When TiPdAs (P-62m, No. 189) is calculated with r²SCAN, the magnetic moment is 0.0 Bohr magnetons per atom.
We ran r²SCAN on K2NaFeH6 (C2/c, No. 15) and found that its magnetic moment is 0.0 Bohr magnetons per atom.
When ZnMo8O10 (I41) is calculated with r²SCAN+U, the magnetic moment is 0.0 Bohr magnetons per atom.
We ran r²SCAN on Sr2EuUO6 (P21/c) and found that its magnetic moment is 0.0 Bohr magnetons per atom.
When Cs2NpSnS4 (P2/m, No. 10) is calculated with r²SCAN+rVV10, the magnetic moment is 0.0 Bohr magnetons per atom.
We ran r²SCAN on VSbO4 (I41md) and found that its magnetic moment is 0.3 Bohr magnetons per atom.
When Ni2Rh5Pt (I4/mmm, No. 139) is calculated with r²SCAN, the magnetic moment is 0.6 Bohr magnetons per atom.
We ran r²SCAN on MnCu5In2 (P4/mmm, No. 123) and found that its magnetic moment is 0.0 Bohr magnetons per atom.
When Sr2ZnIrO6 (P-1, No. 2) is calculated with r²SCAN, the magnetic moment is 0.0 Bohr magnetons per atom.
We ran r²SCAN on Sr2LaNi9 (R-3m, No. 166) and found that its magnetic moment is 0.2 Bohr magnetons per atom.
We ran r²SCAN on Sr4Hf3IrO12 (P-1, No. 2) and found that its magnetic moment is 0.1 Bohr magnetons per atom.
When TiTa2Sn (Cmcm, No. 63) is calculated with r²SCAN, the magnetic moment is 0.0 Bohr magnetons per atom.
We ran r²SCAN+U on Ca2TaVO6 (P-1, No. 2) and found that its magnetic moment is 0.0 Bohr magnetons per atom.
When TlAgTcBr6 (P312, No. 149) is calculated with r²SCAN+rVV10, the magnetic moment is 0.0 Bohr magnetons per atom.
We ran r²SCAN on SrNi2Ir (R-3m, No. 166) and found that its magnetic moment is 0.2 Bohr magnetons per atom.
When Tl3Cr2PaS6 (C2/m) is calculated with r²SCAN, the magnetic moment is 0.0 Bohr magnetons per atom.